Al$_{9}$Pt$_{3}$Y$_{2}$ (space group C2/c, monoclinic) by r2SCAN -> bulk modulus 128 GPa
Y$_{2}$TeS$_{2}$ (space group Immm, orthorhombic) by r2SCAN+rVV10 shifted to the HSE06 gap -> refractive index at long wavelengths 2.48, electronic permittivity 6.14, refractive index at 589 nm 2.71, birefringence at long wavelengths 0.258, birefringence at 589 nm 0.391, Abbe number 6.6
HfGeB$_{2}$O$_{6}$ (space group R$\bar{3}$, rhombohedral) by HSE06 -> calculated band gap 4.96 eV
CrBe$_{2}$Ac$_{3}$O$_{8}$ (space group P$\bar{3}$m1, trigonal) by r2SCAN+U -> formation energy -3.28 eV/atom
Nb$_{2}$SbO$_{7}$F (space group Cmmm, orthorhombic) by r2SCAN -> density 5.52 g/cm³
Cs2WS4 (space group Pnma) by r2SCAN+rVV10 -> electron effective mass 1.60 m_e
Cs$_{2}$As$_{3}$ (space group Fmmm, orthorhombic) by GW (G0W0 from r2SCAN) -> calculated band gap 1.55 eV
NaFePO4 (space group Pnma) by r2SCAN+U -> distance to the next valence band of its spin 0.00 eV